Q: What does r²SCAN, of the electrons alone, at long wavelengths give for HgHfF6 (I4/m)?
A: The refractive index is 1.484 and the optical birefringence is 0.001.